First-principles data

crystal, symmetry, system, method, vacuum work function [eV]
Y3Rh2Sn, -, "(101) film, about 10 Å thick (on the ordered crystal's own axes)", hybrid DFT (HSE06), 3.1
orthorhombic B4Nb2Sc, "Immm, orthorhombic", "(010) face, film 8.4 angstroms in thickness", r²SCAN+rVV10, 4.3
tetragonal AlTa2, "I4/mcm, tetragonal", "(101) face, film 5.9 angstroms in thickness", WC, 4.0
tetragonal IrLaPtSi2, "P4/nmm, tetragonal", "(100) face, film 6.3 angstroms in thickness", vdW-DF-cx, 3.8
tetragonal MgNNi, "P4/mmm, tetragonal", "(110) face, film 8.8 angstroms in thickness", DFT (PBEsol), 4.1
tetragonal Ag2AuMg3, "P4/mmm, tetragonal", "(101) face, film 9.3 angstroms in thickness", DFT (PBEsol), 3.7
orthorhombic Ni3SbSn2, "Cmcm, orthorhombic", "(100) face, film 11.8 angstroms in thickness", EV93, 4.0
rhombohedral Cu2GaPtSc4, "R-3m, rhombohedral", "(10-10) face, film 4.0 angstroms in thickness", DFT (r2SCAN), 3.3
TiV3C2P2, P3m1, "(11-20) surface, 6.1 Å film", v2-sregTM, 4.5
RhCu, I41/amd, "(110) surface, 11.7 Å film", HSE12, 4.6
hexagonal Al3Ca2Cu, "P63/mmc, hexagonal", "(10-10) face, film 4.8 angstroms in thickness", DFT (r2SCAN), 3.2
RhSrZn, -, "film, in (100) orientation,, ~9 Å thick, indexed on the ordered crystal's axes, outermost Rh replaced by Ru", rMS-RPBEl, 1.9
CaAuGa, C2/m, "(110) surface, 7.8 Å film", DFT (PBEsol), 4.4
ordered Hf0.6Ti0.4Se2, -, "Ta(Hf) (site 2 of 2) in a sheet, substituted fraction x = 1/6", WC, 5.2
GeSi5C2, P3m1, "(11-20) surface, 8.4 Å film", WC, 4.5
Pd8Al, I4/mmm, "(001) surface, 3.9 Å film", hybrid DFT (HSE06), 4.8
tetragonal CrO4Pd, "I41md, tetragonal", "(110) face, film 8.9 angstroms in thickness", DFT-LDA, 6.5
tetragonal CoLaNiP2, "I-4m2, tetragonal", "(100) face, film 3.8 angstroms in thickness", DFT (r2SCAN), 4.5
monoclinic Ca4InPd, "C2/c, monoclinic", "(100) face, film 8.5 angstroms in thickness", DFT (r2SCAN), 2.5
monoclinic IrSeSn, "P21/c, monoclinic", "(010) face, film 9.5 angstroms in thickness", DFT (r2SCAN), 4.6
monoclinic GePdZr, "P21/m, monoclinic", "(010) face, film 5.9 angstroms in thickness", v2-sregTM, 4.3
Cu6InSn, P-6m2, "(11-20) surface, 13.6 Å film", BEEF-vdW, 4.5
cubic Cu3Sn, "Pm-3m, cubic", "(311) face, film 10.3 angstroms in thickness", r²SCAN+SOC, 4.5
tetragonal AlPt5, "P4/mmm, tetragonal", "(110) face, film 9.8 angstroms in thickness", hybrid DFT (HSE06), 5.3